Within r2SCAN, an N dangling bond (backed by two Si) with S in place of the N near the interface of Si2N2O on Si(001) (0.4 Å into the amorphous Si2N2O from interface 1) (remark: one site in one model; the defect moves or rebonds away from this site; not checked against measurements) is found to have a passivation reaction energy (negative if exothermic) exchanging atoms with orthorhombic S8 and N2 molecules (Fermi level at mid-gap of Si) of 0.59 eV. Diffusion of interstitial B in TiSi2 [Cmcm, no. 63] (via a kick-out step in which B replaces a lattice Si atom) was studied in RPBE on rescaled r²SCAN geometries (remark: not checked against measurements; one hop wasn't confirmed by a DFT saddle, so a barrier may be higher; reaching this path from the most stable site may cost more), where its migration barrier for diffusion within the (010) plane (without zero-point energy) equals 1.36 eV and its migration barrier for diffusion within the (010) plane (with zero-point energy from r2SCAN) equals 1.32 eV. Within r2SCAN, a free-standing 2.95 nm thick (001) film of NbAs [I4_1md, no. 109] (thickness: 20 atomic layers, termination: asymmetric (Nb on top), top-side adsorbate: ordered H at 8.3 atoms/nm², temperature: 300 K, transport axis: in-plane <100> with the higher conductance) (remark: not checked against measurements; magnetic here, unlike the bulk, perhaps spuriously; its moments are unsure; functionals differ widely on its moments; not relaxed again in its lowest spin state; another spin state competes) is found to have a ballistic conductance per width of 6.98 G₀/nm, a ballistic conductance per cross-sectional area of 0.184 ×10¹⁵ S/m², a ratio to the bulk's ballistic conductance per area of 3.64, a ratio to the bulk's conductivity (at the same constant relaxation time) of 3.01, a share of the ballistic conductance in the majority spin channel of 45 % and a ratio to the clean film's ballistic conductance (along the same crystal direction) of 1.11. Within optB88-vdW on rev-vdW-DF2 geometries, an ordered monolayer of the amine C8H19N (R-NH2 → RNH2*, R = octyl) on pristine Pd(111) (5.09 molecules/nm², 1 per cell) (remark: this kind of calculation missed its lab check; r2SCAN+rVV10's magnetism here may be an artefact; such changes were mostly too negative; noisy by about 0.05 eV) is found to have a change in work function on coating of -3.24 eV. Within PBEsol on HSE06 geometries, the V_Ga-B_Ga associate in GaAs (charge -2, spin 1/2, about Cs symmetry, nucleus: As with 4 Ga at 2.45 to 2.48 Å, 3.97 Å from the atom with the most spin, mean of 2 alike) (remark: the isotropic part lacks core polarization; in a test radical the isotropic part was over 25% off the all-electron value) is found to have an isotropic ⁷⁵As hyperfine coupling a of 19.8 MHz and an axial ⁷⁵As hyperfine coupling b (A∥ = a + 2b) of 16.3 MHz. Within HSE06-D3//r²SCAN+rVV10, WF6 adsorbed on InP(100)-(2×2), ending in P dimers with one H each (coverage 0.72 per nm², intact) (remark: not checked against measurements) is found to have an adsorption energy (negative if bound) of -0.71 eV. Within ωB97M-V/C-PCM//B3LYP-D4, the aqueous oxidation of the Ge-H bond of GeH2(SiH3)-H (a cluster model of SiGe) by H2O2 with NH3 (3 further explicit waters, etchant at 1 mol/L, its parts already together, one-step oxidation) (remark: this method missed its lab check) is found to have a Gibbs energy of the reactant complex relative to the separated reactants (25 °C) of 37.5 kJ/mol and a Gibbs energy of the product complex relative to the separated reactants (25 °C) of -322.8 kJ/mol. gaseous Mo(C2H5)2Cl2 was studied in ωB97M-V//ωB97X-D3(BJ) (remark: the singlet is spin-contaminated, so the true gap may be twice this), where its energy of the singlet relative to the triplet equals 35.8 kJ/mol. An S atom (bonded to H and C, and to Al of the surface; donating an H bond to F) of intact adsorbed EtSH on AlN(0001) slab with three F adatoms per four first-layer Al atoms (adsorbed at an areal density of 1.00/nm²) was studied in r²SCAN ΔSCF on r²SCAN+rVV10 geometries (remark: not checked against measurements; the slab has an unscreened polarization field; a bond of the surface opens), where its core-level S 2p3/2 binding-energy shift (relative to S bonded to H and C in gaseous EtSH) equals 0.73 eV, its initial-state part of the S 2p3/2 shift (relative to S bonded to H and C in gaseous EtSH) equals 2.29 eV and its final-state (screening) part of the S 2p3/2 shift (relative to S bonded to H and C in gaseous EtSH) equals -1.56 eV. the reaction Ru(tmm)(CO)3(g) + 11 H2O(g) → Ru(s) + 7 CO2(g) + 14 H2(g) (tmm: trimethylenemethane) was studied in r²SCAN+rVV10//rev-vdW-DF2 (remark: this method missed its lab check, putting depositions too far uphill), where its electronic reaction energy equals 4.73 eV, its reaction free energy with each gas at 1 bar (200 °C) equals -2.12 eV, its reaction free energy with each gas at 1 bar (300 °C) equals -3.04 eV and its reaction free energy with each gas at 1 bar (400 °C) equals -4.00 eV. The recoil ejection of SiHCl2 from the surface of HCl-modified H-Si(110) (originally one H on each top Si, 4.8 HCl/nm² added) (surface-normal impulse toward the vacuum on all of SiHCl2, linked to the slab by 1 Si–Si bond, its Si located 1.91 Å below the uppermost atom, 1.25 nm² cell at 0 K) was studied in r2SCAN (remark: Bader's method divides the host's own bonds unreliably), where its Bader charge of the kicked Si (before the kick) equals 1.90 e and its mean Bader charge of the Si bonded to it (before the kick) equals 0.81 e. the second intermediate in the aqueous cleavage of the Hf-O bond of Hf(OSiH3)2(OH)-OSiH3 (a cluster model of a silicate of Hf) by HF with H3O⁺ (3 further explicit waters, etchant at 1 mol/L, its parts already together, a path on which the metal first binds the new group; at this point: with the bond whole and a new group other than water on the metal) was studied in ωB97M-V/SMD//B3LYP-D4, where its Hf-O Wiberg bond order (bond to the leaving group) equals 0.36, its intrinsic atomic orbital charge on the central Hf equals 1.79 e, its intrinsic atomic orbital charge on the leaving O equals -0.84 e and its Hf-F Wiberg bond order (new bond) equals 0.72. Within r²SCAN+rVV10, (001)-oriented polar orthorhombic Hf0.5Zr0.5O2 (space group Pca2_1) between short-circuited (110)-oriented tungsten electrodes (8 cation layers thick, ordered cation sublattice, bcc W matched to the film's in-plane cell, single-domain model with abrupt interfaces, polarization taken relative to cubic fluorite, Mo-substituted first electrode plane at the top interface) (remark: not checked against measurements; such voltages were far off in lab checks, mostly with the wrong sign) is found to have a built-in voltage (top electron barrier minus bottom, at zero displacement field) of -0.15 V. Within PBE0-D3(BJ) on r²SCAN+rVV10 geometries, the reaction P-O + H2S → P-SH + H-O of one molecule with one P-O bond in PSG with a 1:8 P:Si atomic ratio (modeled as Si32P4O74) (P–O scission at a site chosen as representative, 1.56 Å bond, target P bound to 4 O, leaving-group O shared by 1 P and 1 Si with a bridging angle of 153°) (remark: the same calculation in r2SCAN+rVV10 missed its lab check on reaction energies; the glass is a bond-switching model) is found to have a reaction energy (from the free gas and the empty glass, negative if favourable) of 0.71 eV. an In atom inserted into amorphous NbN (inserted into the largest voids, then relaxed, average over sites) was studied in r2SCAN (remark: a learned potential made the glass), where its Bader charge of In (at rest) equals 0.19 e, its Bader volume of In (at rest) equals 19.4 Å³, its magnetic moment of In (at rest) equals 0 μB and its distance from In to its nearest atom (at rest) equals 2.32 Å. Within rev-vdW-DF2, a single Pd dopant replacing a host atom 2.2 Å under the Nb(110) surface is found to have a height of Pd above the clean surface's top atoms of -2.29 Å, a displacement of Pd from the lattice site of 0.05 Å, a distance from Pd to the nearest Nb of 2.82 Å, a Bader charge of Pd of -1.16 e and a largest displacement of a host atom of 0.06 Å. Within optB88-vdW//rev-vdW-DF2, Rh(Me-amd)(CO)2(ads) → Rh(CH3NC(CH3)NCH2)(CO)2(ads) + H(ads) on the Rh(111) surface precovered with 6.4 CH3 per nm² (1.57 nm² cell, Me-amd: N,N'-dimethylacetamidinate) (remark: the same calculation in rev-vdW-DF2 missed its lab check on clean surfaces' barriers) is found to have an activation barrier from the adsorbed reactant of 0.95 eV and an energy of the transition state less that on the clean surface, both relative to the gas of 1.09 eV. The recoil ejection of S from the surface of initially bare Cu(110), then modified (added S: 16.7 per nm²) (kick along the outward normal to the S atom, which has 4 S-Cu bonds to the surface and is outermost, 0.72 nm² cell at 0 K, one trajectory after a recoil of 5.734 eV) was studied in r²SCAN molecular dynamics, where its gain in potential energy (at 129.6 fs) equals 5.03 eV. Within transition-state theory on r²SCAN+rVV10, the reaction Al-O + NH3 → Al-NH2 + H-O of one molecule with one Al-O bond in LaAlO3 (amorphous) (for cleavage of an individual 1.78 Å Al–O bond chosen for a low-lying transition state, target Al bearing 4 O, departing O shared by 2 Al and 2 La at 99°, 109° and 136° to that bond) (remark: not checked against measurements; a learned potential made the glass; other bonds change too; may be several orders of magnitude too high; the search is unsure in glasses with a metal; no tunnelling or back reaction) is found to have a log10 of the rate constant in s⁻¹ (once the molecule is beside the bond, 25 °C) of 9.8. Within r²SCAN on HSE06 geometries, the point defect Ir_In in cubic In2O3 (charge +3, spin 3/2, on the In site with 6 O at a mean 2.18 Å, about S6 symmetry, nucleus: In with 6 O at 2.12 to 2.26 Å, 6.12 Å from the atom with the most spin, mean of 6 alike) (remark: the isotropic part lacks core polarization) is found to have an isotropic ¹¹⁵In hyperfine coupling a of -2.51 MHz and an axial ¹¹⁵In hyperfine coupling b (A∥ = a + 2b) of 0.13 MHz. The Ti_Hf-P_Si associate in HfSiO4 [I4_1/amd, no. 141] (charge -3, spin 1, about C1 symmetry, nucleus: Ti with 7 O at 2.10 to 2.44 Å, part of the defect and with the most spin) was studied in HSE06 (remark: transition-metal guests' couplings missed their lab check; the orbital term is left out, and may be large), where its axial ⁴⁷Ti hyperfine coupling b (A∥ = a + 2b) equals -4.73 MHz. Within r2SCAN, Mg substituting for W at the (211) twin boundary in C11b WSi2 (most open W substitutional site, solute coverage 1/0.85 nm⁻²) (remark: not checked against measurements) is found to have a segregation energy from a substitutional site in bulk WSi2 (negative if bound) of -0.61 eV. Within DD-r²SCAN, the point defect Ta_i in GaN (spin magnetic moments of 1 and 0 μB in charge states +4 and +3, respectively, metastable in charge state +3) (remark: the same atoms are lower as another defect; an unsure charge correction; such values missed their lab check) is found to have a vertical emission energy if radiative (electron capture at charge +4) of 1.13 eV and a vertical photoionization energy (hole release from charge +4) of 2.56 eV. F-43m AlP containing 3.8×10²⁰ cm⁻³ of C_P defects (1.56% of P sites) (periodic dopants in charge state q = 0, undoped lattice parameters from r2SCAN, w/o SOC) was studied in LAK on r²SCAN geometries (remark: not checked against measurements), where its Fermi level below the valence band edge (undoped host with as many holes in rigid bands) equals 0.080 eV and its density of states at the Fermi level (undoped host with as many holes in rigid bands) equals 7e+21 per eV per cm³. the aqueous cleavage of the Si-H bond of Si(OSiH3)2(SiH3)-H (a cluster model of silicon's native oxide) by F⁻ with NH4⁺ (3 further explicit waters, etchant at 1 mol/L, its parts already together, associative path) was studied in ωB97M-V/C-PCM//B3LYP-D4 (remark: this method missed its lab check), where its Gibbs energy of the reactant complex relative to the separated reactants (25 °C) equals 30.2 kJ/mol, its Gibbs energy of the first transition state relative to the separated reactants (Si-F forms, 25 °C) equals 39.8 kJ/mol, its Gibbs energy of the intermediate relative to the separated reactants (adduct, 25 °C) equals 23.5 kJ/mol, its Gibbs energy of the second transition state relative to the separated reactants (Si-N forms, Si-H breaks and H transfer, 25 °C) equals 65.6 kJ/mol and its Gibbs energy of the product complex relative to the separated reactants (25 °C) equals -71.8 kJ/mol. SiH3SiHSiH3 adsorbed on Si-terminated IrSi(011) (axes b < a < c) precovered with 4.4 PF3 per nm² (periodic surface cell of 1.57 square nanometres) was studied in rev-vdW-DF2 (remark: an adsorbate has partly split), where its net Bader charge on the adsorbate equals 0.64 e, its work function change on adsorption equals -0.31 eV and its highest harmonic wavenumber of the adsorbate equals 2235 cm-1. an La atom inserted into amorphous SnO2 (q = +3, average of the lowest-energy sites of the cells) was studied in r2SCAN (remark: this method missed its lab check; a learned potential made the glass), where its distance from La to its nearest atom equals 2.25 Å. A Zn atom (with a share of the trapped electrons; neighbours O at 1.97, 2.05 and 2.22 Å; nearest metal Zn at 2.34 Å; 2.39 Å from the defect) at interstitial H (charge -1; as a hydroxyl; nearest metals Zn at 2.2 Å, Zn at 2.4 Å, Zn at 2.4 Å, Zn at 2.4 Å and Zn at 2.7 Å) in amorphous Ga-Zn oxide (Ga:Zn = 1:2) was studied in r2SCAN (remark: not checked against measurements; a learned potential made the glass; metals trap two of the electrons, and in HSE06 such forms are almost never as stable as charge +1; includes a lasting rearrangement of the glass; without the cell's charged background, about 0.2 eV higher per unit of positive charge; with the core hole its sign may differ), where its initial-state Zn 1s binding-energy shift (relative to its element's mean in the defect-free film) equals 0.32 eV and its initial-state Zn 1s binding-energy shift (relative to the same atom without the defect) equals -0.17 eV. the reaction 5 MoO2Cl2(g) + 31/2 SiH3N(CH3)2(g) → Mo5Si3(s) + 5/2 SiCl4(g) + 31/2 CH3NCH2(g) + 10 SiO(g) + 31 H2(g) was studied in r²SCAN+rVV10//rev-vdW-DF2 (remark: this method missed its lab check, putting depositions too far uphill), where its electronic reaction energy equals 32.35 eV, its reaction free energy with each gas at 1 bar (200 °C) equals 5.39 eV, its reaction free energy with each gas at 1 bar (300 °C) equals 0.60 eV and its reaction free energy with each gas at 1 bar (400 °C) equals -4.22 eV. the P-4m2 phase of GaAlAs2 with silicon substituted for 6.25% of its aluminum atoms (6.8×10²⁰ dopants per cm³) (ordered alloy phase, periodic dopants in the neutral charge state, undoped r2SCAN lattice vectors, spin-orbit effects omitted) was studied in r2SCAN (remark: the same calculation in HSE06 missed its lab check; the sampled k-points may miss some valleys), where its Fermi level above the valence band edge equals 1.856 eV, its rise of the absorption edge equals 0.341 eV, its optical effective mass of the electrons equals 0.341 m_e and its unscreened plasma energy equals 1.66 eV. An ordered monolayer of the silanetriol C10H7F17O3Si (O-H* + R-Si(OH)3 → O-Si(OH)2R* + H2O, R = 1H,1H,2H,2H-perfluorodecyl) on hydroxylated wurtzite ZnO(0001), with 5.6 bridging OH per nm² (3.7 molecules/nm², 2 per cell) was studied in optB88-vdW on rev-vdW-DF2 geometries (remark: this kind of calculation missed its lab check; the polar slab has an unscreened field; such changes were mostly too negative; the silanes aren't cross-linked; protons moved, so the layer isn't quite the equation's product; includes a rearrangement of the surface), where its change in work function on coating (the step in the vacuum level, with no band bending) equals 4.16 eV. Within rev-vdW-DF2, the step 1,3-cyclohexadiene* → cyclo[CH2CHCHCHCHCH]* + H* on Mo(110) bearing a precoverage of 10.7 CO per nm² (1.12 nm² cell, chd: 1,3-cyclohexadiene) (remark: this method missed its lab check on clean surfaces' barriers) is found to have an activation barrier from the adsorbed reactant of 0.51 eV.